First-principles data

PBE+D3 predicts that AlInGa4N6 (Cm) (remark: doubtful: it includes the strain energy of another functional's geometry) has a mixing energy relative to InGa$_2$N$_3$ and AlGa$_2$N$_3$ in the Cmc21 structure of 14.84 meV atom⁻¹.